optB86b-vdW gives substitutional hafnium on the calcium site (7-fold site) in Ca$_5$Ir$_3$O$_{12}$ (P-62m, #189) (1 in 10) (remark: doubtful: the average over energy may be far from the value at the Fermi level itself, and can even change the other way) an electronic density of states near the Fermi level (within about 0.4 eV) of 0.489 states/eV per atom.
DFT-HSE06 predicts that Sr$_2$AgGa(110) surface (P4/mmm, #123) (8.1 Å film) has a work function φ of 2.9 eV.